First-principles data

According to DFT (r2SCAN), orthorhombic La₂Ag₃Au₄ (Fmmm) has a n(Au 5d) per atom summed over filled states of 9.6 and an Au 5d-band center vs. E_F (occupied states) of -4.60 eV.
At the DFT (r2SCAN) level, tetragonal Ca₅Au₄Zn (P4/mmm) shows a bulk modulus B of 51 GPa.
According to DFT (r2SCAN), orthorhombic BaPt₄B (Pnma) has a calculated energy gap including spin-orbit interaction of 0.00 eV.
According to DFT (r2SCAN), Na3PaF8 (Pm-3m) has a V_zz(Na) of 0.198 ×10²¹ V/m², a Na quadrupolar asymmetry parameter η_Q of 0.00, a magnitude of the Na quadrupole coupling constant of 0.499 MHz, a highest Na NQR frequency of 0.249 MHz, a V_zz(Pa) of 0.00 ×10²¹ V/m² and a V_zz(F) of 4.60 ×10²¹ V/m².